Calculated properties

Cl atom transfer from adsorbed SiCl2OH to the Si-terminated Mo3Si(110) surface, leaving SiClOH* was studied in rev-vdW-DF2, where its dTS(Si-Cl), breaking bond equals 2.63 Å, its ν_imag of the transition state (magnitude, slab frozen) equals 110 cm-1, its net adsorbate charge at the transition state from Bader analysis equals -0.69 e and its zero-point energy contribution to the forward activation barrier equals 0.00 eV.
conversion of the ring species cyclo[C(CH2CH3)(SiCl2)CHCHCHCH]* to cyclo[C(CH2CH3)(SiCl)CHCHCHCH]* with release of Cl* onto Ni/Si-terminated NiSi(111) was studied in rev-vdW-DF2 (remark: the saddle has no imaginary mode on a rigid slab; the barrier may be too low, as DFT didn't follow the whole path), where its dTS(Si-Cl), breaking bond equals 3.71 Å, its net adsorbate charge at the transition state from Bader analysis equals -1.57 e and its zero-point energy contribution to the forward activation barrier equals -0.01 eV.
loss of one Cl atom from adsorbed SiCl3CH3 to the surface, forming SiCl2CH3* and Cl*, on Si-terminated TiSi2 (C54) (111) was studied in rev-vdW-DF2, where its dTS(Si-Cl), breaking bond equals 2.33 Å, its ν_imag of the transition state (magnitude, slab frozen) equals 79 cm-1, its net adsorbate charge at the transition state from Bader analysis equals -0.34 e and its zero-point energy contribution to the forward activation barrier equals -0.03 eV.
the reaction SiCl* + H* → HCl* + Si* on Si-terminated tetragonal MoSi2(112) precovered with 7.3 Si per nm² (A = 1.24 nm²) was studied in rev-vdW-DF2 (remark: the barrier may be too high, as the path starts above the reactants' lowest state; the surface itself rearranges; the layer rearranges into a lower form than its reference; the search may have missed a lower arrangement of the layer), where its dTS(Si-Cl), breaking bond equals 2.83 Å, its length of the forming Cl-H bond in the transition state equals 1.62 Å, its ν_imag of the transition state (magnitude, slab frozen) equals 525 cm-1, its net adsorbate charge at the transition state from Bader analysis equals -0.24 e and its zero-point energy contribution to the forward activation barrier equals -0.13 eV.
Within rev-vdW-DF2, the SiCl2OH* ⟶ SiClOH* + Cl* dissociation on the mixed Ru/Si-terminated (110) facet of RuSi (CsCl type) is found to have a dTS(Si-Cl), breaking bond of 3.48 Å, a ν_imag of the transition state (magnitude, slab frozen) of 54 cm-1, a net adsorbate charge at the transition state from Bader analysis of -0.20 e and a zero-point energy contribution to the forward activation barrier of -0.02 eV.
Within rev-vdW-DF2, Cl atom transfer from adsorbed SiClF2 to the Si-terminated TaSi2(10-12) surface, leaving SiF2* is found to have a dTS(Si-Cl), breaking bond of 2.52 Å, a ν_imag of the transition state (magnitude, slab frozen) of 84 cm-1, a net adsorbate charge at the transition state from Bader analysis of -0.67 e and a zero-point energy contribution to the forward activation barrier of -0.02 eV.
Within rev-vdW-DF2, SiCl3CH3* -> SiCl2CH3* + Cl* on PtSi(011) with Si termination, in the b < a < c setting is found to have a dTS(Si-Cl), breaking bond of 2.26 Å, a ν_imag of the transition state (magnitude, slab frozen) of 125 cm-1, a net adsorbate charge at the transition state from Bader analysis of -0.15 e and a zero-point energy contribution to the forward activation barrier of -0.02 eV.